Simulation summary

tetragonal RbKMg2F6 in P4/mmm, #123, ε_biax = -1.6% in the (001) plane
functional: DFT (PBE)
E_strained − E_unstrained: 3.057 meV per atom
average in-plane stress (tensile positive): -2.266 GPa

theta-Al2O3 in C2/m, +3% biaxial strain in the (001) plane
functional: rigid-ion Morse (force field)
E_strained − E_unstrained: 18.27 meV per atom
average in-plane stress (tensile positive): 11.03 GPa

trigonal Cu4In3GaO8 in P-3m1, #164, (0001) biaxial strain, ε∥ = +1.5%, ε⊥ = 0
functional: MACE-MPA-0 (machine-learned potential)
E_strained − E_unstrained: 4.157 meV per atom
average in-plane stress (tensile positive): 3.121 GPa

TiSSe, 2D sheet, uniaxial strain of +2.4% in the sheet plane, transverse to the shortest primitive vector
functional: GFN1-xTB (tight binding)
E_strained − E_unstrained: 2.462 meV per atom
σ2D (uniaxial, tensile positive): 0.980 N/m

trigonal HfZr2S6 in P-3m1, #164, ε_biax = -4.5% in the (0001) plane
functional: rev-vdW-DF2
E_strained − E_unstrained: 30.13 meV per atom
average in-plane stress (tensile positive): -2.287 GPa

rhombohedral In3Ga2Sb5 in R3m, #160, (0001) biaxial strain, ε∥ = -3%, ε⊥ = 0
functional: MACE-MPA-0 (machine-learned potential)
E_strained − E_unstrained: 21.16 meV per atom
average in-plane stress (tensile positive): -3.553 GPa

ZrTiSn2S8, 2D sheet, +2% in-plane biaxial strain
functional: DFT (PBE)
E_strained − E_unstrained: 7.146 meV per atom
average in-plane stress σ2D (+ tensile, − compressive): 1.495 N/m

rhombohedral Ga2ScInO6 in R3, #146, (0001) biaxial strain, ε∥ = -3%, ε⊥ = 0
functional: PET-OMat-S (machine-learned potential)
E_strained − E_unstrained: 30.77 meV per atom
average in-plane stress (tensile positive): -15.51 GPa

2H-SiC in P63mc, #186, ε_biax = -1.5% in the (10-10) plane
functional: PBEsol+D3(BJ)
E_strained − E_unstrained: 9.029 meV per atom
average in-plane stress (tensile positive): -8.894 GPa

Mo2SSe3, 2D sheet, -1.6% in-plane biaxial strain
functional: PET-MAD-S 1.6 (machine-learned potential)
E_strained − E_unstrained: 6.763 meV per atom
average in-plane stress σ2D (+ tensile, − compressive): -2.259 N/m

HgGeO3 in R32, -3% biaxial strain in the (0001) plane, other dimensions held
functional: DFT (PBEsol)
E_strained − E_unstrained: 33.59 meV per atom
average in-plane stress (tensile positive): -16.12 GPa

ScGaIn2O6 in R3, +5.4% shear strain between [11-20] and [0001]
functional: DFT (PBEsol)
E_strained − E_unstrained: 7.205 meV per atom
tangential stress: 3.629 GPa

orthorhombic SnSi2Ge3 in Imm2, #44, (001) biaxial strain, ε∥ = +2.4%, ε⊥ = 0
functional: GFN1-xTB (tight binding)
E_strained − E_unstrained: 13.59 meV per atom
average in-plane stress (tensile positive): 3.493 GPa

monoclinic Pt3NiSi4 in Pm, #6, (001) biaxial strain, ε∥ = +2%, ε⊥ = 0
functional: PET-OMAD-S (machine-learned potential)
E_strained − E_unstrained: 13.88 meV per atom
average in-plane stress (tensile positive): 7.453 GPa

wurtzite GaSb in P63mc, +2.4% uniaxial strain along [11-20]
functional: r2SCAN meta-GGA
E_strained − E_unstrained: 4.331 meV per atom
tension-positive uniaxial stress: 2.031 GPa

hexagonal Rb3As, ε_biax = -1% in the (0001) plane
functional: DFT (PBE)
E_strained − E_unstrained: 0.744 meV per atom
average in-plane stress (tensile positive): -0.272 GPa

trigonal SiSn in P3m1, #156, (0001) biaxial strain, ε∥ = -1.5%, ε⊥ = 0
functional: DFT (PBEsol)
E_strained − E_unstrained: 6.640 meV per atom
average in-plane stress (tensile positive): -2.557 GPa

tetragonal GaAl7As8 in P-4m2, #115, ε_biax = +3% in the (001) plane
functional: PET-OMat-S+D3(BJ) (machine-learned potential)
E_strained − E_unstrained: 13.03 meV per atom
average in-plane stress (tensile positive): 2.983 GPa

CdCoBr4, sheet, -2% biaxial strain in its plane
functional: DFT (PBE)
remark: doubtful
E_strained − E_unstrained: 4.883 meV per atom

CoNi5O6 in P-3m1, +1.2% biaxial strain in the (0001) plane
functional: rigid-ion Morse (force field)
E_strained − E_unstrained: 3.057 meV per atom
average in-plane stress (tensile positive): 4.326 GPa

MgCdZnO3 in P-3m1, +2% biaxial strain in the (11-20) plane, other dimensions held
functional: SevenNet-l3i5 (machine-learned potential)
E_strained − E_unstrained: 9.160 meV per atom
average in-plane stress (tensile positive): 6.324 GPa

rhombohedral MgI2 in R-3m, #166, (0001) biaxial strain, ε∥ = -2.4%, ε⊥ = 0
functional: vdW-DF
E_strained − E_unstrained: 8.553 meV per atom
average in-plane stress (tensile positive): -1.638 GPa

In5AlP5As in P3m1, +2.4% uniaxial strain along [1-100], other dimensions held
functional: PET-OMAD-S (machine-learned potential)
E_strained − E_unstrained: 5.004 meV per atom
tension-positive uniaxial stress: 2.612 GPa

Si5C4Ge in I-4, -0.5% biaxial strain in the (001) plane
functional: DFT (PBE)
E_strained − E_unstrained: 0.626 meV per atom
average in-plane stress (tensile positive): -1.681 GPa